FeZn(110) surface (#123), 10.7 Å film by HSE06 hybrid DFT → N(E) within ~0.2 eV of EF 0.317 states/eV per atom, largest on-site spin moment 3.135 μ_B
RuScSi (#189) by GGA-PBEsol → N(E) within ~0.2 eV of EF 0.295 states/eV per atom
TiTe (Pnma), (100) surface, 10.1 Å film by GGA-PBEsol → N(E) within ~0.2 eV of EF 1.083 states/eV per atom
NiSbSn(0001) surface (#166), 14.1 Å film by r2SCAN+rVV10 → N(E) within ~0.2 eV of EF 0.541 states/eV per atom
Cu2Sc2Zn3 (#12) by vdW-DF3-opt1 → N(E) within ~0.2 eV of EF 0.621 states/eV per atom
CdO (Fm-3m), (001) surface, 11.8 Å film by GGA-PBEsol → N(E) within ~0.2 eV of EF 0.191 states/eV per atom
Mg2Ir3Sb (P-3m1), (10-10) surface, 11.5 Å film by HSE06 hybrid DFT → N(E) within ~0.2 eV of EF 0.284 states/eV per atom
Au3Cu2Zn3(10-10) surface (#189), 18.1 Å film by DFT-LDA → N(E) within ~0.2 eV of EF 0.308 states/eV per atom
PdSn (P63/mmc), (10-10) surface, 3.5 Å film by N12 → N(E) within ~0.2 eV of EF 0.586 states/eV per atom
Heusler AlHfNi2(110) surface (#225), 6.4 Å film by GGA-PBEsol → N(E) within ~0.2 eV of EF 0.552 states/eV per atom
Au4Ag5In (C2/m) by DFT-LDA (remark: doubtful) → N(E) within ~0.2 eV of EF 0.257 states/eV per atom
LaSn, (001)-oriented film, about 13 Å thick, with Sr for the outermost La by HSEsol → N(E) within ~0.2 eV of EF 0.680 states/eV per atom
Ca3CuRh(001) surface (#59), 19.4 Å film by GGA-PBEsol (remark: doubtful) → N(E) within ~0.2 eV of EF 0.494 states/eV per atom
C2TiZr(11-20) surface (#166), 6.4 Å film by DFT-LDA → N(E) within ~0.2 eV of EF 0.212 states/eV per atom
Ga2MgNi2Y(11-20) surface (#164), 4.2 Å film by GGA-PBEsol → N(E) within ~0.2 eV of EF 0.820 states/eV per atom
GdCd2 (P6/mmm) by LDA+U+SOC → N(E) within ~0.2 eV of EF 0.709 states/eV per atom, largest on-site spin moment 7.002 μ_B, max. abs. orbital moment on a single atom 0.004 μ_B